Crystal & Space group & Case & Functional & Density of states N(E) averaged over approximately E_F ± 0.4 eV [states/eV per atom] & Spin polarization near the Fermi level [%] & Cell spin magnetic moment [μ_B] & Largest on-site spin moment [μ_B] \\
\hline
monoclinic SnVS₂Se₂ & Pm, monoclinic & Bi_Sn (next to 1 S and 5 Se), doped with 25% bismuth & LDA & 0.554 & 1.96 & 0.117 & 0.090 \\